Cd3Zn2S3Te2 in I-4m2, #119 | PBEsol | hole effective mass m_h* harmonically averaged over directions 0.209 m₀ | Hill shear modulus 19.48 GPa | Hill-averaged Young's modulus 52.44 GPa | C11 89.78 GPa | C12 31.65 GPa
Sr2MgTe3 in P-3m1, #164 | MS2 | hole effective mass m_h* harmonically averaged over directions 0.372 m₀
alpha-krypton(II) fluoride, under an applied pressure of 2 GPa | r2SCAN+D3(BJ) (remark: doubtful) | hole effective mass m_h* harmonically averaged over directions 2.568 m₀
C6H8Cl2N2Pd in P2/c, #13 | rVV10 | hole effective mass m_h* harmonically averaged over directions 1.136 m₀
KYbBr3 in Pm-3m, #221, +1.5% biaxial strain parallel to (111), zero out-of-plane strain | r2SCAN (remark: doubtful) | hole effective mass m_h* harmonically averaged over directions 1.412 m₀
Cs2ZnS2 in Ibam, #72 | r2SCAN | hole effective mass m_h* harmonically averaged over directions 1.912 m₀
S in P3221, +4.5% biaxial strain in the (11-20) plane, other dimensions held | r2SCAN | hole effective mass m_h* harmonically averaged over directions 1.496 m₀
C7H3ClN2O2 in P-1, #2, under an applied pressure of 1.5 GPa | rVV10 (remark: doubtful) | hole effective mass m_h* harmonically averaged over directions 3.107 m₀
ethenetetracarbonitrile in P2_1/c, #14, +1.6% biaxial strain parallel to (010), zero out-of-plane strain | PBEsol+D3(BJ) (remark: doubtful) | hole effective mass m_h* harmonically averaged over directions 2.403 m₀
C18H10Cl2O2Te2 in P21/c | rVV10 | hole effective mass m_h* harmonically averaged over directions 2.418 m₀ | Hill shear modulus 5.42 GPa | Hill-averaged Young's modulus 14.50 GPa | VRH Poisson's ratio 0.338
C10H14O4Pt in P-1, #2, under an applied pressure of 2 GPa | rVV10 (remark: doubtful: two programs disagree under rVV10) | hole effective mass m_h* harmonically averaged over directions 1.740 m₀
CdTa2O6 in C2/m | r2SCAN | hole effective mass m_h* harmonically averaged over directions 1.194 m₀